| compound | functional | remark | E_form (neutral), Mo-rich, C from graphite [eV] | E_form (neutral), S-rich, C from graphite [eV] |
|---|---|---|---|---|
| C_S defect in freestanding single-layer 2H-MoS2 at +4% biaxial strain | r2SCAN+rVV10 | a lower bound, as the guest's own compounds aren't counted; not checked against measurements | 2.50 | 3.82 |